Simulation summary

- HgZnSSe (space group Cm): DFT (r2SCAN) orientationally averaged effective hole mass (harmonic average) 0.197 m0
- Ba4SbI5 (space group C2/m): optPBE-vdW orientationally averaged effective hole mass (harmonic average) 0.726 m0
- NiCl2 (space group P63mc), sheet, 2 layers: r2SCAN+rVV10 orientationally averaged effective hole mass (harmonic average) 0.822 m0, largest on-site spin moment 1.595 μB
- K2MgGeSe4 (space group I-42m): TM (remark: doubtful) orientationally averaged effective hole mass (harmonic average) 1.280 m0
- sodium bismuth niobium oxide NaBi2NbO6 (space group P2_1/c): GAM (remark: doubtful) orientationally averaged effective hole mass (harmonic average) 0.841 m0
- calcium magnesium fluoride CaMg3F8 (space group Pm-3m): DFT (r2SCAN) orientationally averaged effective hole mass (harmonic average) 1.854 m0
- HfTeSe4 (space group C2/m), sheet, 2 layers: DFT (r2SCAN) orientationally averaged effective hole mass (harmonic average) 0.223 m0
- Ga2Al3As2Sb3 (space group R3m): TASK orientationally averaged effective hole mass (harmonic average) 0.191 m0
- AgZnCdAlS4 (space group I-4): DFT (PBEsol) orientationally averaged effective hole mass (harmonic average) 0.526 m0, G_VRH 23.24 GPa, E_VRH 62.95 GPa, ω_max(Γ) of the simulation cell 425.6 1/cm, ΔH_mix relative to AgZn2AlS4 (I-42m) and AgCd2AlS4 (I-42m) -1.959 meV/atom, isotropic Poisson ratio (VRH) 0.354
- HfSHBr (space group R3m), sheet, 2 layers: rev-vdW-DF2 orientationally averaged effective hole mass (harmonic average) 0.597 m0
- AgZnPO4 (space group I-4): WC (remark: doubtful) orientationally averaged effective hole mass (harmonic average) 3.944 m0
- K3ScH6 (space group C2/m): hybrid DFT (HSE06) (remark: doubtful) orientationally averaged effective hole mass (harmonic average) 1.784 m0
- tin mercury sulfide SnHgS2 (space group P-3m1): DFT-LDA (remark: doubtful: the gap is so narrow that the bands may be inverted) orientationally averaged effective hole mass (harmonic average) 0.511 m0
- Ca2ZnNAs (space group P2_1/m): DFT (PBEsol) orientationally averaged effective hole mass (harmonic average) 0.200 m0
- Cu4Al2InGaO8 (space group C2/m): DFT (PBEsol) orientationally averaged effective hole mass (harmonic average) 1.051 m0, G_VRH 62.84 GPa, E_VRH 167.2 GPa, ω_max(Γ) of the simulation cell 714.2 1/cm, ΔH_mix relative to Cu2AlGaO4 (P2/m) and Cu2AlInO4 (P2/m) 13.76 meV/atom, isotropic Poisson ratio (VRH) 0.330
- scandium indium sulfide ScInS3 (space group Cmc2_1): rVV10 orientationally averaged effective hole mass (harmonic average) 0.541 m0